monoclinic GeSb2SeTe3 [Cm] by rev-vdW-DF2 → ΔEf -0.14 eV per atom
PtCoO2 delafossite, Cu_Co, 14.3% Cu by DFT-PBEsol → electron spin polarization in an energy window around EF -14.92 %